Computed values

the reaction Rh(Me-amd)(CO)2* → Rh(CO)2* + Me-amd* on Rh(111) precovered with 10.2 H per nm² (1.57 nm² cell, Me-amd: N,N'-dimethylacetamidinate) was studied in harmonic transition-state theory on r²SCAN+rVV10//rev-vdW-DF2 (remark: the same calculation in rev-vdW-DF2 missed its lab check on clean surfaces' barriers; the barrier may be far too high, as the path may not begin at the reactant's lowest pose; DFT didn't follow the whole path; the slab's lower magnetic state isn't used; may be too fast, as any rise to the separated fragments isn't counted), where its log10 of the reaction probability per collision from the gas (300 °C, if the layer doesn't block it) equals 0.0.